Calculated properties

At the DFT-r2SCAN level, AlLu2CaO (No. 123) shows a DOS within ~0.2 eV of E_F of 0.433 states/eV per atom, a directionally averaged bare plasma frequency of 3.513 eV, an in-plane Drude plasma frequency of 3.514 eV, a bare c-axis plasma frequency ω_p,c of 3.512 eV, a bulk resistivity × MFP, directional mean of 18.90 10⁻¹⁶ Ω m² and a (ρλ)_ab of 18.05 10⁻¹⁶ Ω m².
At the DFT-r2SCAN level, Zn2RuLa3 (No. 123) (-0.8% biaxial strain in the (001) plane) shows a DOS within ~0.2 eV of E_F of 0.966 states/eV per atom, an E_strain of 0.699 meV atom⁻¹ and a mean in-plane stress (negative in compression) of -0.583 GPa.
At the TM level, PdSi2 (No. 58) shows a DOS within ~0.2 eV of E_F of 0.311 states/eV per atom.
According to DFT (LDA), Pt2Si (No. 225) has a DOS within ~0.2 eV of E_F of 0.557 states/eV per atom and a ⟨v_F⟩ of 5.057 10⁵ m/s.
According to LDA (VWN), rocksalt NbC (+3.6% shear strain between [110] and [001]) has a DOS within ~0.2 eV of E_F of 0.372 states/eV per atom and a ⟨v_F⟩ of 7.876 10⁵ m/s.
At the r2SCAN+SOC level, AlMoW2 (No. 40) shows a DOS within ~0.2 eV of E_F of 0.419 states/eV per atom.
According to HISS, Lu2AsBi (No. 166) (+2.4% biaxial strain in the (0001) plane, other dimensions held) has a DOS within ~0.2 eV of E_F of 0.080 states/eV per atom, an E_strain of 14.64 meV atom⁻¹ and a mean in-plane stress (negative in compression) of 3.623 GPa.
According to HSE12s, NiLa2P2 (No. 139) (+3% biaxial strain in the (100) plane) has a DOS within ~0.2 eV of E_F of 0.127 states/eV per atom, an E_strain of 17.62 meV atom⁻¹ and a mean in-plane stress (negative in compression) of 3.681 GPa.
According to BLYP, WRb2OCl5 (No. 107) (+1.5% uniaxial strain along [001], other dimensions held) has a DOS within ~0.2 eV of E_F of 0.447 states/eV per atom.
At the vdW-DF3-opt1 level, PbCdAu2S2Se2 (No. 42) (on the lattice of Ag2CdPbS2Se2) shows a DOS within ~0.2 eV of E_F of 0.450 states/eV per atom.
At the MS-B86bl level, MgTaSb (P4/nmm) (on the lattice of MgHfSb) shows a DOS within ~0.2 eV of E_F of 0.776 states/eV per atom.
According to PBEsol+SOC, MoZnN2 (No. 186) has a DOS within ~0.2 eV of E_F of 0.036 states/eV per atom.
According to DFT (LDA), TaW3 (No. 25) (remark: doubtful) has a DOS within ~0.2 eV of E_F of 0.702 states/eV per atom.
At the GAM level, Sn4Ni3 (No. 12) (+1.2% shear strain between [010] and [100]) shows a DOS within ~0.2 eV of E_F of 0.433 states/eV per atom, an E_strain of 0.325 meV atom⁻¹ and a shear stress τ of 0.473 GPa.
At the SG4 level, D0a Cu3Ti (-1% uniaxial strain along [100]) shows a DOS within ~0.2 eV of E_F of 0.654 states/eV per atom, an E_strain of 1.038 meV atom⁻¹ and a uniaxial normal stress (compression negative) of -2.501 GPa.
At the DFT-PBEsol level, PtLaBN (No. 129) shows a DOS within ~0.2 eV of E_F of 0.309 states/eV per atom, a G_VRH of 87.27 GPa, a Young's modulus E in the Hill approximation of 226.2 GPa, an elastic stiffness constant C11 of 265.9 GPa, an elastic stiffness constant C12 of 167.8 GPa and an elastic stiffness constant C13 of 108.9 GPa.
At the DFT-PBEsol level, In3NAs2 (No. 156) shows a DOS within ~0.2 eV of E_F of 0.134 states/eV per atom.
According to DFT-HSE06, TiMoGe2Si2 (Amm2) (-1% uniaxial strain along [001]) has a DOS within ~0.2 eV of E_F of 0.330 states/eV per atom, an E_strain of 1.587 meV atom⁻¹ and a uniaxial normal stress (compression negative) of -3.563 GPa.
At the DFT-r2SCAN level, Zr3Ta2 (No. 69) (on the lattice of Ta2Nb3) shows a DOS within ~0.2 eV of E_F of 1.342 states/eV per atom.
At the DFT-PBEsol level, CuRh2Zr (No. 123) shows a DOS within ~0.2 eV of E_F of 0.854 states/eV per atom, a ⟨v_F⟩ of 3.015 10⁵ m/s, a G_VRH of 91.28 GPa, a Young's modulus E in the Hill approximation of 238.8 GPa, an elastic stiffness constant C11 of 296.5 GPa and an elastic stiffness constant C12 of 145.6 GPa.
According to SCAN+rVV10, Al2Ag2Mg (No. 12) (at 1.5 GPa) has a DOS within ~0.2 eV of E_F of 0.255 states/eV per atom.
According to PBEsol+SOC, PtBa2 (No. 166) has a DOS within ~0.2 eV of E_F of 0.535 states/eV per atom and a ⟨v_F⟩ of 4.103 10⁵ m/s.
According to DFT-r2SCAN, InNi3Ag2 (No. 166) has a DOS within ~0.2 eV of E_F of 0.746 states/eV per atom, a directionally averaged bare plasma frequency of 4.041 eV, an in-plane Drude plasma frequency of 4.161 eV, a bare c-axis plasma frequency ω_p,c of 3.788 eV, a bulk resistivity × MFP, directional mean of 11.05 10⁻¹⁶ Ω m² and a (ρλ)_ab of 10.30 10⁻¹⁶ Ω m².
According to WC, Al2NiPtCo2 (No. 99) has a DOS within ~0.2 eV of E_F of 0.811 states/eV per atom, a degree of spin polarisation around E_F of -41.12 % and a max. atomic spin moment m_s of 1.313 Bohr magnetons.
According to DFT-PBEsol, AuAs (No. 139) has a DOS within ~0.2 eV of E_F of 0.402 states/eV per atom, a ⟨v_F⟩ of 9.875 10⁵ m/s, a directionally averaged bare plasma frequency of 8.002 eV, an in-plane Drude plasma frequency of 9.131 eV, a bare c-axis plasma frequency ω_p,c of 5.032 eV and a bulk resistivity × MFP, directional mean of 8.977 10⁻¹⁶ Ω m².
According to optPBE-vdW, La3In2Al (P-3m1) has a DOS within ~0.2 eV of E_F of 0.544 states/eV per atom.
At the DFT (LDA) level, VNb2HfC4 (No. 123) shows a DOS within ~0.2 eV of E_F of 0.435 states/eV per atom.
At the DFT-PBEsol level, LaScGe2 (Amm2) shows a DOS within ~0.2 eV of E_F of 0.764 states/eV per atom, a ⟨v_F⟩ of 2.915 10⁵ m/s, a G_VRH of 40.50 GPa, a Young's modulus E in the Hill approximation of 103.7 GPa, a directionally averaged bare plasma frequency of 3.024 eV and a bulk resistivity × MFP, directional mean of 18.72 10⁻¹⁶ Ω m².
According to DFT-HSE06, Al3Cu2Nb (No. 123) has a DOS within ~0.2 eV of E_F of 0.296 states/eV per atom.
At the WC level, Li2Si (No. 166) shows a DOS within ~0.2 eV of E_F of 0.180 states/eV per atom.
At the HSE12s level, Ga2Zn2Pt2Sc (No. 166) shows a DOS within ~0.2 eV of E_F of 0.294 states/eV per atom.
According to DFT (LDA), Zr3Te (No. 221) has a DOS within ~0.2 eV of E_F of 1.177 states/eV per atom.